With r2SCAN+rVV10, we obtain for the band of the bend of CH bonded to two C and Ru (mixed with the C-C stretch of CH bonded to two C and Ru; skeletal bend at CH bonded to two C and Ru; the highest in wavenumber of 6 such; 2 modes per cell) at the reacting site after the step Si-H* + RuCp2 → Si-Ru(C5H5)* + CpH on dimerized Si(100) slab (2×1 reconstruction, one terminal H per dimer atom) (1.2 nm² cell) (remark: the product may have lower forms) a harmonic wavenumber (intensity-weighted mean) of 1431 cm-1 and a harmonic wavenumber with D in place of H of 1308 cm-1. Calculations on the band of the antisymmetric Si-O stretch of O bonded to two Si (the lower in wavenumber of 2 such; 3 modes per cell) on α-cristobalite SiO2(101) with 2.4 OSiMe3 and 2.4 OH per nm² (1.6 nm² cell) with rev-vdW-DF2 (remark: such values missed their lab check in r2SCAN+rVV10; one of several forms of this termination) yield a harmonic wavenumber (intensity-weighted mean) of 1027 cm-1.